| formula | space group | theory | width of hyperbolic range [eV] | mean interband ε2 from 800 to 2500 nm |
|---|---|---|---|---|
| MgCu2Si | Cmcm | r²SCAN | 0.00 | 24 |
| Mg3Zn3In8 | Immm, #71 | r²SCAN | 0.00 | 73 |
| Cr2Ni9Al | P4/mmm | r²SCAN | 0.00 | 55 |
| Au3GeSb | C2/m, #12 | r²SCAN | 0.00 | 45 |
| LaRuZn11 | C2/m, #12 | r²SCAN | 0.00 | 51 |
| Ag4SeF3 | I4/mmm, #139 | r²SCAN | 0.30 | 2.5 |
| IrCu2Zn6 | P-3m1, #164 | r²SCAN | 0.00 | 28 |
| Ca2Mg2Zn | R-3m, #166 | r²SCAN | 0.00 | 41 |
| CuAuGa4 | P4/mmm, #123 | r²SCAN | 0.00 | 45 |
| CaAuBi2 | I4/mmm, #139 | r2SCAN+rVV10 | 0.00 | 53 |
| Ba2Pt4Ga3Bi | P-4m2, #115 | r²SCAN | 0.00 | 38 |
| Ca3ScAg4 | P4/mmm, #123 | r²SCAN | 0.00 | 16 |